Compound & Space group & System & Theory & Remark & Result \\
\hline
Si(100)(2×1)-H, one H atop each dimer atom & - & etch step H2O2(g) → H2O (near the surface, with no covalent bond to it) + O (on the site's own Si and its neighbour Si), with the surface's Si-Si parted (the first reaction of H2O2 near the Si-Si back bond of (*O)(*Si)(*SiH)SiH; O inserted in one of its back bonds), 1.18 nm^2 surface supercell & HSE06-D3(BJ)//r²SCAN+rVV10 with a ωB97M-V cluster correction & not checked against measurements & adsorption energy before reaction (negative if bound) -0.33 eV; reaction energy (from the separated reactants to the product) -5.93 eV \\
metal-ferroelectric-metal stack of (001)-oriented P4mm BaTiO$_{3}$ and Ag(001) electrodes at zero bias & - & 16 cation planes thick, ending in TiO2 below and BaO above, fcc Ag strained to fit the film, abrupt single-domain model, polarized toward the top interface & LDA on r²SCAN+rVV10 geometries & the same calculation in HSE06 missed its lab check; carriers spilled into the film in r2SCAN+rVV10, so barriers and fields reflect a pinned band edge, not the interface & electron barrier (interface that the polarization points away from) -0.12 eV; electron barrier (interface that the polarization points toward) -0.12 eV; hole barrier (interface that the polarization points away from) 1.90 eV; hole barrier (interface that the polarization points toward) 1.89 eV \\
HfCl$_{4}$ adsorbed on the bare a-InGaZnO$_{4}$ surface (a = amorphous) & - & undissociated, 0.86 molecules/nm² & r²SCAN+rVV10 & one small patch, and a learned potential made the glass & deformation energy of the surface 1.30 eV; deformation energy of the adsorbate 2.57 eV; interaction energy of the deformed adsorbate and surface -7.68 eV; nonlocal dispersion term of the adsorption energy -0.59 eV; zero-point energy change on adsorption 0.03 eV; highest harmonic wavenumber of the adsorbate 366 cm-1 \\
cyclo[C(CH$_{2}$CH$_{3}$)CH$_{2}$CH$_{2}$CH$_{2}$CH$_{2}$CH$_{2}$]* → cyclo[C(CH$_{2}$CH$_{3}$)CH$_{2}$CH$_{2}$CH$_{2}$CH$_{2}$CH]* + H* on Ru(10$\bar{1}$5) & - & - & optB88-vdW//rev-vdW-DF2 & not checked against measurements & reaction energy (each species adsorbed separately) -0.62 eV \\
RuAl & Pm$\bar{3}$m & unsupported Ø 0.57 nm nanowire with [110] axial orientation, made, 8 atoms/cell, cell formula Al$_{4}$Ru$_{4}$ & r²SCAN & not checked against measurements; magnetic here, unlike the bulk, perhaps spuriously & excess energy over the bulk crystal (0 K) 1.647 eV/atom; excess energy per nominal surface area (0 K) 2.81 J/m² \\
TiTaN$_{2}$ & I4$_{1}$/amd & migration of the copper interstitial, chemically ordered alloy & r²SCAN & - & Bader charge of Cu (in the lowest state) 0.46 e; magnetic moment of Cu (in the lowest state) 0.0 μB; relaxation volume (in the lowest state) 18.3 Å³; shortest Cu-N distance (in the lowest state) 1.88 Å; shortest Cu-Ti distance (in the lowest state) 2.21 Å; shortest Cu-Ta distance (in the lowest state) 2.38 Å \\
SiBrCl2 adsorbed on Si-terminated hexagonal MoSi2(10-11) & - & - & r²SCAN+rVV10//rev-vdW-DF2 & the same calculation in rev-vdW-DF2 missed its lab check & formation energy (against HCl(g), SiH4(g), HBr(g) and H2(g)) -3.16 eV \\
BN & F$\bar{4}$3m & diffusion of the Ga$_{B}$-V$_{B}$ complex, path: the lowest for long-range travel, charge -3 & GGA-PBEsol & not checked against measurements & lowest principal value of the saddle's elastic dipole less the ground state's orientation average (positive if it expands the crystal) -8.0 eV; middle principal value of the saddle's elastic dipole less the ground state's orientation average (positive if it expands the crystal) -4.1 eV; highest principal value of the saddle's elastic dipole less the ground state's orientation average (positive if it expands the crystal) 13.8 eV \\
tetragonal P42/nmc ZrO$_{2}$ (100) film sandwiched between Mo(110) electrodes under short-circuit conditions & - & 8 cation planes thick, clamped to the polar phase's lattice, pseudocubic indices, fourfold axis in the plane along the polar phase's long axis, bcc Mo strained to fit the film, abrupt single-domain model, at the wider of its two interfaces & r²SCAN+rVV10 & not checked against measurements & distance from the film's outermost cations to the electrode's first plane 2.66 Å; buckling of the electrode's first plane 0.29 Å; Bader charge of the nearer half of the electrode 2.14 e/nm²; mean Bader charge of the film's outermost O -1.26 e; greatest height of the film's O beyond its outermost cations 1.29 Å \\
amorphous Al$_{2}$O$_{3}$ surface with an OH density of 7.2 nm⁻² & - & reaction C3H9OSi* + H2 → C3H10OSi + H* at a full inhibitor layer of chlorotrimethylsilane (bound by SiMe3Cl + H* → SiC3H9* + HCl; 2.7 per nm²), cell footprint 1.11 nm², gas pressure set to 10 Pa & transition-state theory on optB88-vdW//r²SCAN+rVV10 & r2SCAN+rVV10 missed its lab check on layers' densities and losses; one patch of a glass that a learned potential made; other bonds change too; the slab has a lower form & log10 of the net rate per site in s⁻¹, ignoring competing reactions (150 °C) -21.6; log10 of the net rate per site in s⁻¹, ignoring competing reactions (250 °C) -16.0; log10 of the net rate per site in s⁻¹, ignoring competing reactions (350 °C) -12.4; log10 of the net rate per site in s⁻¹, ignoring competing reactions (450 °C) -10.2 \\
Pd$_{3}$TlH & Pm$\bar{3}$m & r2SCAN-relaxed structure & HSE & - & mean Fermi velocity 8.66 ×10⁵ m/s \\
amorphous SiO$_{2}$ surface with F at an areal density of 4.1 atoms/nm² & - & C atom (in CH3; bonded to 3 H, and to Si of the surface) of reacted AlMe2Cl (split into CH3AlCl (on O) and CH3 (on Si)), surface coverage 0.69 nm⁻² & r²SCAN ΔSCF on r²SCAN+rVV10 geometries & its lab check passed, but had no case like this; one small patch, and a learned potential made the glass; the surface is metastable, as it has a lower form; other products may be lower & core-level C 1s binding energy (from the vacuum level of the adsorbate-free surface, calibrated to one measured line) 290.53 eV \\
V_O defect in amorphous In-Ga-Zn oxide, In/Ga/Zn = 2/3/1 & - & sample #3, 174 atoms & DD-PBE0 + transition-state theory with r²SCAN prefactors & a learned potential made the glass; not checked against measurements & activation energy of the defect's diffusivity (charge +2, 100 to 400 °C) 1.35 eV; log10 of the diffusivity's Arrhenius prefactor in cm²/s (charge +2, 100 to 400 °C) -2.6 \\
bare W(110) & - & reaction Mo(CO)6 → Mo(CO)5* + CO* at a full inhibitor layer of acetylacetone (enol) (bound by Hacac → C5H7O2* + ½ H2; 2.7 per nm²), 1.48 nm² cell & r²SCAN+rVV10 & not checked against measurements; other bonds change too; the inhibitors move aside, over an unknown barrier & reaction energy (from the separated reactants to the adsorbed products) -0.03 eV \\
Al-terminated L12 Al3Sc(100) with one adsorbed Cl atom per cell & - & surface cell area 134 Å² & LAK + Boltzmann transport & the same calculation in r2SCAN missed its lab check on pure metals & diffuseness 1 - p of electron scattering (share of drift momentum lost, 0 if specular) 0.150; added resistivity times thickness per surface of a thick film 4.03 μΩ cm nm; diffuse-scattering cross-section per defect 17.6 Å²; rise in resistivity times thickness over the clean surface's, scaled to one defect per nm² 4.73 μΩ cm nm \\
La-doped wurtzite Al$_{0.75}$Sc$_{0.25}$N with La on 16.7% of cation sites & - & stress-free, single Al$_{28}$Sc$_{12}$La$_{8}$N$_{48}$ special quasirandom structure, collective polarization reversal through the hexagonal-BN-like intermediate & r²SCAN+rVV10 & this method missed its lab check; real films switch at far lower fields & intrinsic coercive field from the path's steepest slope (forward) 19.3 MV/cm; intrinsic coercive field from the path's steepest slope (backward) 27.6 MV/cm \\
complex formation equilibrium C$_{3}$H$_{3}$NS + [Zn(H$_{2}$O)$_{6}$]²⁺ ⇌ [Zn(C$_{3}$H$_{3}$NS)(H$_{2}$O)$_{5}$]²⁺ + H$_{2}$O in aqueous medium & - & ligand, in any protonation state: thiazole & ωB97M-V/C-PCM//B3LYP-D4 with no outer waters & the same calculation in ωB97M-V/SMD missed its lab check & log10 of the binding constant at 25 °C 1.4 \\
the gas-phase dissociative ionization e⁻ + AlH2(AsH3) → AlH2⁺ + AsH3 + 2 e⁻ & - & - & ωB97M-V//ωB97X-D3(BJ) & not checked against measurements & thermochemical threshold energy at 0 K 7.34 eV \\
amorphous form of In$_{2}$O$_{3}$ & - & In atom (bonded to 5 O; 3.38 Å from the defect) at interstitial H (charge -1; as H on metal; nearest metals In at 2.0 Å, In at 2.0 Å, In at 2.6 Å, In at 2.8 Å and In at 3.4 Å) & HSE06 on r²SCAN geometries & such values missed their lab check, which had only other elements; a learned potential made the glass; usually not the lowest form at this charge & quadrupole coupling C_Q of ¹¹⁵In 325 MHz \\
m-HfO$_{2}$ ($\bar{1}$11) slab in vacuum (P21/c, 6 cation layers) & - & bare, doped with 1 Al for Hf and 1 interstitial H per 44 Å² cell, dopants in the outermost cation layer & LDA on r²SCAN+rVV10 geometries & the same calculation in r2SCAN+rVV10 missed its lab check & segregation energy from the film's middle (negative if favorable) -1.226 eV per Al \\
gaseous B(CF3) & - & name: (trifluoromethyl)boron & B2GP-PLYP-D3(BJ)//ωB97X-D3(BJ) & - & vertical ionization energy 10.28 eV; adiabatic ionization energy 10.06 eV \\
gas-phase bond cleavage in SiF$_{3}$I⁻ yielding SiF$_{3}$ + I⁻ & - & - & ωB97M-V//ωB97X-D3(BJ) & not checked against measurements & dissociation energy at 0 K 1.19 eV \\
non-crystalline In–Ga–Zn oxide with [In]:[Ga]:[Zn] = 2:1:1 & - & O atom (bonded to 2 In and 2 Zn; 3.98 Å from the defect) at interstitial H (charge -1; as a hydroxyl; nearest metals In at 2.5 Å, In at 2.7 Å, Zn at 2.8 Å, Zn at 2.8 Å and In at 2.9 Å) & HSE06 on r²SCAN geometries & such values missed their lab check; a learned potential made the glass; the structure isn't a minimum in HSE06; metals trap two of the electrons, and in HSE06 such forms are almost never as stable as charge +1; includes a lasting rearrangement of the glass & quadrupole coupling C_Q of ¹⁷O 1.66 MHz \\
zinc-blende InAs & F-43m & F on As's site, charge +2, F relaxed off the site & r²SCAN & - & displacement of F from the lattice site 0.82 Å \\